Calculated properties

According to HSE06+D3(BJ), TaSe₂ (tantalum diselenide) in R3̄m, no. 166 (-2.25% [112̄0] uniaxial strain, lateral dimensions fixed) (remark: without LO-TO splitting) has a highest phonon wavenumber at q = 0 (without LO–TO splitting) of 295 1/cm.
According to PBEsol, MoNiGe₂ in P4mm, no. 99 (remark: without LO-TO splitting) has a highest phonon wavenumber at q = 0 (without LO–TO splitting) of 253 1/cm.
According to LDA, Fe₃Ge in Pm3̄m, no. 221 (-3% [111] uniaxial strain) (remark: without LO-TO splitting) has a highest phonon wavenumber at q = 0 (without LO–TO splitting) of 311 1/cm.
According to HSE06, Sc₃Mn₂Pd in P4/mmm, no. 123 (remark: without LO-TO splitting) has a highest phonon wavenumber at q = 0 (without LO–TO splitting) of 235 1/cm.